According to RPA@r2SCAN, tetragonal B2Ir2Sn (I4/mmm) has a formation energy per atom of -0.07 eV atom⁻¹.

At the PBEsol+SOC level, hexagonal AlRhU (P-62m) (+2.25% [0001] uniaxial strain) shows an electronic DOS in a window of about ±0.2 eV centered on the Fermi energy of 1.680 states/eV per atom, a max. atomic spin moment m_s of 1.409 μB and a largest absolute orbital contribution to an atom's magnetic moment of 1.466 μB. When unstrained AlRhU (ZrNiAl type, P-62m) is measured, the ordered moment is 0.94 μB (for U, polarized neutron diffraction).

According to BEEF-vdW, A15 SnV3 (under uniaxial strain of -3.6% in the [111] direction, other dimensions fixed) has an electronic DOS in a window of about ±0.2 eV centered on the Fermi energy of 1.506 states/eV per atom, an energy relative to the unstrained structure of 11.12 meV atom⁻¹ and a uniaxial stress (tension positive) of -6.984 GPa.

At the PBEsol level, Eu2CN2O2 (P-3m1) shows a formation energy per atom of -1.84 eV atom⁻¹.

At the optB88-vdW level, rhombohedral zinc iodide (R-3m) shows a volume per atom of 33.5 Å^3/atom.

At the r2SCAN level, hexagonal HgMnNi6 (P-6m2) (in the MnNi6Zn lattice) shows an electronic DOS in a window of about ±0.2 eV centered on the Fermi energy of 0.725 states/eV per atom, an electron spin polarization in an energy window around E_F of -55.15 % and a max. atomic spin moment m_s of 3.659 μB.

At the r2SCAN level, monoclinic Fe3Mn (P2/m) (remark: doubtful: it includes the strain energy of another functional's geometry) shows a formation energy per atom of 0.20 eV atom⁻¹.

At the rev-vdW-DF2 level, Sn3TiTe8 (C2/m) shows a ρ of 6.493 g cm⁻³, a ⟨d_NN⟩ of 2.905 Å, a cell length a of 24.80 Å, a unit-cell parameter b of 4.050 Å, a cell length c of 7.454 Å and a conventional-cell β of 103.3 deg.

According to r2SCAN, orthorhombic CdS3Zn2 (Cmc2_1) has a formation energy per atom of -0.92 eV atom⁻¹.

According to HSE06, rhombohedral MgS6SeZn6 (R3m) (pressurized to 1 GPa) has a cell length a of 3.868 Å, a cell length c of 66.45 Å, a ρ of 3.981 g cm⁻³, a ⟨d_NN⟩ of 2.352 Å, a minimum first-shell distance around Mg of 2.395 Å and a distance from Mg to its farthest first-shell neighbor of 2.442 Å.

At the PBEsol level, monoclinic Bi2Ni3Te2 (C2/m) shows a formation energy per atom of -0.18 eV atom⁻¹.

According to PBEsol, rhombohedral Cd2S7Sn5 (R3m) has a volume per atom of 29.4 Å^3/atom.